Computed values

Mo(C6H6)2 adsorbed on amorphous HfO2 with 6.7 OH per nm² (1.19 nm² cell, gas at 10 Pa) was studied in transition-state theory on ωB97M-V//r²SCAN+rVV10 (remark: not checked against measurements; a structure isn't fully relaxed; one patch of a glass that a learned potential made), where its log10 of the equilibrium fractional coverage by the intact molecule, ignoring reactions (250 °C) equals -1.1.
hydrogen interstitial in low-density a-InGaZnO4 with a density of 4.75 g cm⁻³ (168-atom sample no. 7) was studied in DD-PBE0 (remark: a learned potential made the glass; the activation energy is too high, to judge by measurements), where its long-range migration barrier from the deepest site (charge +1) equals 1.65 eV.
Within harmonic transition-state theory on RPBE//rev-vdW-DF2, the reaction CoH(PF3)4* + H* → Co(PF3)4* + H2* on Si-terminated CoSi2(111) (remark: the surface itself rearranges; probably too high; only an estimate, as no saddle converged) is found to have a log10 of the backward rate constant in s⁻¹ (300 °C, per site at unit coverages) of 13.1.
Within HSE06, tetragonal BaAlGeF [P4/nmm] (r2SCAN structure) (remark: it may really have a gap in this method) is found to have a mean Fermi velocity of 4.90 ×10⁵ m/s.
A PKA on the Si sublattice of cubic ordered Si0.5Ge0.5 [F-43m] (bonded to 4 Ge, 144-atom cell at 0 K, kicked along [-1 -0.72 0.65], 11° from pointing at a bonded neighbour, on a line that passes 0.5 Å from the Ge atom 2.4 Å ahead, one trajectory after a recoil of 20.6 eV) was studied in r²SCAN molecular dynamics, where its distance of the struck atom from its site (at 3.82 fs) equals 0.45 Å, its distance of the struck atom from its site (at 4.81 fs) equals 0.56 Å, its distance of the struck atom from its site (at 8.17 fs) equals 0.88 Å, its distance of the struck atom from its site (at 11.24 fs) equals 1.05 Å, its distance of the struck atom from its site (at 16.81 fs) equals 1.03 Å and its distance of the struck atom from its site (at 26.01 fs) equals 0.93 Å.
Within ωB97M(2)//PBE0-D3(BJ), the gas-phase reaction MoO2(NMe2)2 → MoO2H(NMe2) + MeN=CH2 (remark: not checked against measurements) is found to have an activation enthalpy at 298 K (one step) of 195.7 kJ/mol.
Within r²SCAN+rVV10//rev-vdW-DF2, the reaction Ni(acac)2* → Ni(acac)* + acac* on Ni/Si-terminated NiSi(111) (acac: acetylacetonate) (remark: the same calculation in rev-vdW-DF2 missed its lab check; DFT didn't follow the whole path; the top lies below the separated reactants or products) is found to have an energy of the transition state relative to the gas-phase reactant of -3.09 eV.
the reaction AlHBr2* → AlHBr* + Br* on Al-terminated Al3Ti(110) was studied in r²SCAN+rVV10//rev-vdW-DF2 (remark: the same calculation in rev-vdW-DF2 missed its lab check; the top lies below the separated reactants or products), where its activation barrier from the adsorbed reactant equals 0.30 eV and its energy of the transition state relative to the gas-phase reactant equals -1.99 eV.
the aqueous cleavage of the Si-Sn bond of SiH3-SnH3 (a cluster model of SiGeSn) by F⁻ (3 further explicit waters, etchant at 1 mol/L, associative path) was studied in ωB97M-V/SMD//B3LYP-D4 (remark: this method missed its lab check), where its Gibbs energy of the reactant complex relative to the separated reactants (25 °C) equals 32.0 kJ/mol, its Gibbs energy of the first transition state relative to the separated reactants (Si-F forms, 25 °C) equals 58.0 kJ/mol, its Gibbs energy of the first intermediate relative to the separated reactants (adduct, 25 °C) equals 29.4 kJ/mol, its Gibbs energy of the second intermediate relative to the separated reactants (with the bond broken and a new group on the center, 25 °C) equals 30.1 kJ/mol, its Gibbs energy of the third intermediate relative to the separated reactants (with the bond broken and a new group on the center, 25 °C) equals 23.2 kJ/mol and its Gibbs energy of the fourth transition state relative to the separated reactants (H transfer, 25 °C) equals 61.8 kJ/mol.
The etch step (*O)3Si(OH) + HF(g) + HF(g) → (*O)2SiF(OH) + *OH + HF(g) (HF breaking the Si-O back bond, with a second HF as the proton's relay) on SiO2 (amorphous, free surface OH: 1.4 nm⁻²) (at the Si that starts bonded to O at 1.62, O at 1.64, O at 1.64 and O at 1.66 Å, whose 1.66 Å bond breaks, 1.45 nm² cell) was studied in r²SCAN+rVV10 (remark: not checked against measurements; one patch of a glass that a learned potential made; one site of one small amorphous model; the surface is metastable, as it has a lower form), where its co-adsorption energy of both molecules before reaction (negative if bound) equals -1.38 eV and its reaction energy (from the separated reactants to the separated products, at the best site found) equals -2.32 eV.
The reaction Si-O + HF → Si-F + H-O of one molecule with one Si-O bond in fluorosilicate glass (SiOF) with 7% F (modelled as Si36F8O68) (at one 1.62 Å bond picked as typical, with the attacked Si bonded to 4 O, and the leaving O to 2 Si at an angle of 150° to the bond) was studied in r²SCAN on r²SCAN+rVV10 geometries (remark: not checked against measurements; the glass is a bond-switching model), where its energy of the molecule beside the bond before it reacts (relative to the free gas and the empty glass) equals -0.22 eV.
the Se–W pair (neutral atoms, isolated) (lowest electronic state found, classical scattering by the repulsive part of the potential, by centre-of-mass energy) was studied in scalar-relativistic PBE0 (remark: not checked against measurements), where its momentum-transfer cross section (at 100 eV) equals 4.80 Å², its momentum-transfer cross section (at 300 eV) equals 3.07 Å², its momentum-transfer cross section (at 1000 eV) equals 1.72 Å² and its momentum-transfer cross section (at 3000 eV) equals 0.967 Å².
Within binary-encounter-Bethe (BEB) theory on Hartree-Fock orbitals with an ωB97M-V threshold, gaseous [InI3]2 (name: indium triiodide dimer) (remark: not checked against measurements) is found to have a peak total electron-impact ionization cross section of 35.7 Å² and an electron energy at the peak of the ionization cross section of 58 eV.
Within HSE06 on r²SCAN geometries, an In atom (neighbours O at 2.11, 2.20, 2.22, 2.25 and 2.32 Å; H at 1.89 Å; nearest metal In at 3.12 Å; 1.89 Å from the defect) at an O vacancy holding two H (charge +2; as one H on metal and a hydroxyl; the missing O was bonded to 3 In and 1 Zn; nearest metals In at 2.0 Å, In at 2.5 Å, In at 2.6 Å, Zn at 2.6 Å and In at 3.6 Å) in amorphous In-Ga-Zn oxide (In:Ga:Zn = 5:1:3) (remark: such values missed their lab check, which had only other elements; a learned potential made the glass) is found to have a quadrupole coupling C_Q of ¹¹⁵In of -200 MHz and a field-gradient asymmetry η of 0.52.
gaseous C(OH) (name: hydroxocarbon) was studied in ωB97M-V without VV10//ωB97X-D3(BJ) (remark: not checked against measurements), where its mean static electronic polarizability equals 2.86 Å³.
the gas-phase dissociative electron attachment e⁻ + ZnEt(NCO) → ZnEt⁻ + NCO was studied in CCSD(T)//ωB97X-D3(BJ) (remark: not checked against measurements), where its thermochemical threshold energy at 0 K equals 3.89 eV.
Within HSE06 (partly with r²SCAN force constants) + T-matrix and Boltzmann transport, Fe on Al's site in α-Al2O3 [R-3c] (neutral, 5 unpaired electrons, 1e20 defects/cm³, 300 K, relaxation-time approximation) (remark: the same calculation in r2SCAN missed its lab check; leaves out scattering by the defect's spin or reorientation) is found to have a phonon frequency (below which 50% of the heat is carried) of 4.5 THz and a phonon mean free path (below which 50% of the heat is carried) of 53 nm.
The reaction [C2H3O2]* + Ru(C6H6)(chd) → [C2H3O2]Ru(C6H6)* + chd (Ru(C6H6)(chd) = (benzene)(1,3-cyclohexadiene)ruthenium) at a full inhibitor layer of acetic acid (bound by AcOH → C2H3O2* + ½ H2; 7.6 per nm²), less one molecule per cell, on bare ruthenium(0001) (1.57 nm² cell, gas at 10 Pa) was studied in transition-state theory on optB88-vdW//r²SCAN+rVV10 (remark: not checked against measurements; from a constrained structure, not a true saddle; with estimated vibrations), where its log10 of the rate constant of the reaction from the adsorbed state in s⁻¹ (250 °C) equals -11.6.
Within HSE06, substitutional titanium on the silicon site in sinoite (disilicon dinitride oxide) (charge -1, spin 1/2, about C1 symmetry, nucleus: Si with 1 O at 1.64 Å and 3 N at 1.67 to 1.75 Å, 2.99 Å from the atom with the most spin) (remark: the isotropic part lacks core polarization) is found to have an isotropic ²⁹Si hyperfine coupling a of -19.5 MHz and an axial ²⁹Si hyperfine coupling b (A∥ = a + 2b) of -0.96 MHz.
the CH3NC(CH3)NCH2* + O* → CH3NC(CH3)NCH* + OH* step on the (0001) surface of Co was studied in harmonic transition-state theory on rev-vdW-DF2 (remark: this method missed its lab check on barriers), where its log10 of the forward rate constant in s⁻¹ (200 °C, per site at unit coverages) equals 4.2, its log10 of the forward rate constant in s⁻¹ (300 °C, per site at unit coverages) equals 5.8, its log10 of the forward rate constant in s⁻¹ (400 °C, per site at unit coverages) equals 6.9 and its log10 of the backward rate constant in s⁻¹ (300 °C, per site at unit coverages) equals 6.0.
Within r²SCAN ΔSCF, an O atom (of a hydroxyl; neighbours Zn at 2.02 Å (which has 4 O), Zn at 2.13 Å (5 O), In at 2.24 Å (6 O); H at 0.982 Å; 0.98 Å from the defect) at interstitial H (charge +1; as a hydroxyl; nearest metals Zn at 2.3 Å, In at 2.6 Å, In at 2.6 Å, Zn at 2.6 Å and In at 2.9 Å) in amorphous In-Zn-O with In:Zn = 2:1 (remark: a learned potential made the glass; without the cell's charged background, about 0.2 eV higher per unit of positive charge) is found to have a core-level O 1s binding-energy shift (relative to its element's mean in the defect-free film) of 1.66 eV.
OH⁻-induced splitting of Al(OH)F(H2O)-OAl(OH)2(H2O) (Al2O3 model cluster) at its Al–O bond under aqueous conditions (3 further explicit waters, etchant at 1 mol/L, hydrolysis) was studied in PBE0-D3(BJ)/SMD//B3LYP-D4 (remark: this method missed its lab check; the change with temperature is unreliable; the metal has fewer neighbors than in many solids, so may react far more easily than its film; the metal may hold too few waters; ωB97M-V's barriers on metals are below measured ones; forms with a further bridge, which can be much lower, were left out), where its log10 of the Eyring rate per bond in s⁻¹ (80 °C, 1 mol/L of etchant) equals 7.9.
the gas-phase dissociation NMe⁺ (rearranged) → N⁺ + CH3 was studied in ωB97M-V//ωB97X-D3(BJ) (remark: not checked against measurements), where its dissociation energy at 0 K equals 10.20 eV.
Within HSE06, a vacancy of Ga in β-Ga2O3 [C2/m] (on the Ga site with 4 O neighbours at a mean 1.84 Å, net spin 2 μB at charge -1 and 1 μB at charge -2, in a metastable form at charge -1) (remark: one charge is never the lowest (negative U); such energies were too low in their lab check) is found to have a vertical emission energy if radiative (electron capture at charge -1) of 1.30 eV and a vertical photoionization energy (electron release from charge -2) of 3.74 eV.
Within r²SCAN, an O atom (bonded to 2 In and 1 Ga; 2.93 Å from the defect) at an O vacancy holding one H (charge -1; as H on metal; the missing O was bonded to 1 In and 2 Ga; nearest metals Ga at 1.9 Å, Ga at 2.0 Å, In at 2.2 Å, In at 3.1 Å and Ga at 3.2 Å) in amorphous In-Ga-O with In:Ga = 1:1 (remark: such values missed their lab check; a learned potential made the glass; it may ionize in a larger cell; metals trap two of the electrons, and in HSE06 such forms are almost never as stable as charge +1; the sign means little, as η is near 1) is found to have a quadrupole coupling C_Q of ¹⁷O of 5.78 MHz and a field-gradient asymmetry η of 0.98.
Within PBE0-D3(BJ)//ωB97X-D3(BJ), the gas-phase ion-pair formation e⁻ + GaH(NMe2)2 → Ga(NMe2)2⁺ + H⁻ + e⁻ (remark: not checked against measurements) is found to have a thermochemical threshold energy at 0 K of 8.99 eV.
CH2* -> CH* + H* on IrSi(011) with Si termination, in the b < a < c setting was studied in r²SCAN+rVV10//rev-vdW-DF2 (remark: the same calculation in rev-vdW-DF2 missed its lab check), where its activation barrier from the adsorbed reactant equals 1.27 eV.
the gas-phase reaction Si2Cl6 → SiCl4 + SiCl2 was studied in transition-state theory on PBE0-D3(BJ) with Lindemann falloff (remark: the same calculation in ωB97M-V missed its lab check on main-group rates), where its log10 of the rate constant in s⁻¹ (300 °C, in 100 Pa of N2) equals -3.9.
monoclinic (P21/c) Hf0.5Zr0.5O2 with Nb on 12.5% of the cation sites and compensating vacancies on 3.12% of the cation sites (stress-free, one quasi-random Zr14Hf13Nb4O64 cell) was studied in HSE06 on r²SCAN+rVV10 geometries (remark: not checked against measurements), where its highest filled level relative to the polar Pca21 phase's (aligned at the anions) equals -0.11 eV and its lowest empty level relative to the polar Pca21 phase's (aligned at the anions) equals 0.08 eV.
Within r²SCAN+rVV10, the etch step HBr(g) → Br (on 3 Ag) + H (on 3 Ag) (HBr breaking its H-Br bond) on adsorbate-free Ag(111) (1.15 nm² cell) (remark: not checked against measurements) is found to have an adsorption energy before reaction (negative if bound) of -0.30 eV and a reaction energy (from the separated reactants to the product) of -1.28 eV.
Al(CH3)3Cl* dissociation to Al(CH3)3* + Cl* at the (110) surface of tungsten was studied in harmonic transition-state theory on rev-vdW-DF2 (remark: this method missed its lab check on barriers; the barrier may be far too high, as the path may not begin at the reactant's lowest pose; further bonds break past the saddle), where its log10 of the backward rate constant in s⁻¹ (300 °C, per site at unit coverages) equals 2.6.
interstitial H in amorphous In-Ga-Zn-O with an In:Ga:Zn atomic ratio of 1:1:2 (162-atom sample no. 8, Fermi level at the conduction band minimum, against ½H2) was studied in HISS (remark: a learned potential made the glass; not checked against measurements), where its formation energy at the most stable site (charge +1) equals -0.58 eV and its formation energy at the most stable site (charge -1, counting only the hydride at -1) equals 0.06 eV.